Simulation summary

At the hybrid DFT (HSE06) level, BeZnO2 in Pna2_1 shows a computed bandgap of 4.70 eV.
According to r2SCAN+rVV10, a (01-18)-oriented CuNaS surface in R3m (remark: may be polar) has a surface energy σ of 0.41 J/m^2.
According to hybrid DFT (HSE06), AlMoB2O6 in R-3 has a maximum local moment m_max of 1.81 Bohr magnetons, a net magnetization of 0.00 T and an energy change from FM to the most stable non-FM ordering of -11 meV per magnetic atom.
According to DFT (r2SCAN), SrTiB2O6 in R-3 has an E_form of -3.05 eV/atom.
At the DFT (r2SCAN) level, Sc17Ti18N36 in C2/m shows an E_form of -2.03 eV/atom.
According to r2SCAN+rVV10, TaHg3Bi2F12 in P-1 has a lowest plasma energy ħω_p over all polarisations of 0.00 eV, a ratio of the second-largest to the largest principal plasma energy of 0.45, a solar absorption efficiency of a flat surface of 60 %, a visible light transmittance of a film 10 nm thick of 79 %, a plasmonic figure of merit −ε′/ε″ at 633 nm of 0.00 and a R(633 nm) of 43 %.
According to DFT (r2SCAN), Al2MgSiN4 in Cmc2_1 has a cell volume per atom of 10.5 Å³ per atom.
At the strained cells' stresses (r2SCAN) level, ScYTe2SeS in P1 (temperature: 600, bands: hse06, carriers: holes, doping: 19) shows a P-wave modulus (AMSET input) of 83 GPa.
At the r2SCAN, from the Fermi surface level, NiNdGe3 in Cmmm shows a ⟨ωp⟩ of 3.91 eV.
At the Boltzmann equation in r2SCAN+rVV10 level, TaCs3Te2S2 in Pnma (temperature: 300) shows a direction-averaged lattice contribution to the thermal conductivity at room temperature from Boltzmann transport theory at the r2SCAN level of 0.22 W m⁻¹ K⁻¹, a smallest principal value of the lattice thermal conductivity tensor at room temperature from the Boltzmann transport equation with r²SCAN of 0.19 W m⁻¹ K⁻¹, a κL,max/κL,min at room temperature (r2SCAN, BTE) of 1.35, an average frequency-normalised phonon broadening at room temperature from r2SCAN including dispersion interactions of 7.4 % and an off-diagonal share of the phonon thermal conductivity at room temperature (r2SCAN including dispersion interactions) of 48 %.
According to DFT (r2SCAN), MgSi3C2N2 in Pmn21 has a net magnetic moment μ of 0.00 μB per atom.
According to r2SCAN+U, Pt2CuCaO6 in Immm has a net magnetic moment μ of 0.00 μB per atom.
According to HSE06 with spin-orbit coupling where it matters, averaged at 300 K, over all directions, Pt(SO4)2 in P-3 has a direction-averaged hole mass from HSE06 of 3.91 m0.
At the hybrid DFT (HSE06) level, CdCsP in I4_1/acd shows a computed smallest direct gap of 1.37 eV and a computed Eg^SOC of 1.35 eV.
According to DFT (r2SCAN), a (001)-oriented GeSiB7As7 surface in Pmm2 (remark: may be polar) has a surface energy σ of 1.20 J/m^2.
According to DFT (r2SCAN), ordered Mg0.75Cd0.25Se0.125S0.875 in I4/mmm has a bulk modulus K of 79 GPa.
At the Boltzmann equation in PET-MAD, on a structure that the potential relaxed and DFT didn't level, In2HgTe4 in P-42c (temperature: 300) shows a direction-averaged lattice thermal conductivity at room temperature from the phonon BTE with a machine-learning interatomic potential of 1.81 W m⁻¹ K⁻¹, a BTE-calculated κ_latt in the direction of easiest heat flow at room temperature (ML interatomic potential) of 1.82 W m⁻¹ K⁻¹, a lowest directional lattice thermal conductivity at room temperature from the Boltzmann transport equation with a machine-learning interatomic potential of 1.78 W m⁻¹ K⁻¹, a ratio of maximum to minimum directional lattice thermal conductivity at room temperature from the Boltzmann transport equation with a machine learning interatomic potential of 1.02, an isotopically pure mean κL at room temperature (MLIP, BTE) of 1.82 W m⁻¹ K⁻¹ and a phonon ⟨Γ/ω⟩ at room temperature (MLIP, BTE) of 1.42 %.
According to r2SCAN+rVV10, a (010)-oriented ordered Mg0.375Cd0.625Sb surface in P1 has a surface energy σ of 0.55 J/m^2.
At the DFT (r2SCAN) level, AlLaTeO6 in P312 (temperature: 300) shows a lattice contribution to the thermal conductivity at room temperature, maximized over direction (Boltzmann equation, r2SCAN functional) of 8.82 W m⁻¹ K⁻¹, a mean κ_lat at room temperature with no phonon–isotope scattering (r2SCAN phonon BTE) of 8.34 W m⁻¹ K⁻¹, a r2SCAN BTE 4ph share of heat-carrying phonon scattering at room temperature of 3.9 %, a cutoff MFP giving half of the total lattice thermal conductivity at room temperature by the BTE with the r2SCAN meta-GGA of 29.6 nm, a r2SCAN phonon thermal conductivity in the a direction at room temperature from Boltzmann transport theory of 8.82 W m⁻¹ K⁻¹ and a κph(300 K) parallel to b from the Peierls–Boltzmann equation at the r²SCAN level of 8.82 W m⁻¹ K⁻¹.
According to r2SCAN+rVV10, Ir3YB in Pm-3m has a cell volume per atom of 14.7 Å³ per atom.
According to G0W0 with spin-orbit coupling, ordered Sn2SiSe1.5S2.5 in P1 has a computed bandgap of 2.45 eV.
According to r2SCAN+rVV10, NaCs2Sb in R3m has a net magnetic moment μ of 0.00 μB per atom.
According to DFT (r2SCAN), AlBeNi2 in Fm-3m has a mass density of 6.15 g/cc, an energy above the convex hull of competing phases of 61 meV per atom, an E_coh per atom of 4.68 eV/atom and a density of states at the Fermi energy of 0.51 per eV per atom.
At the hybrid DFT (HSE06) level, NbCu2Cs3Te4I2 in I-42m shows a computed smallest direct gap of 2.40 eV and a computed Eg^SOC of 2.23 eV.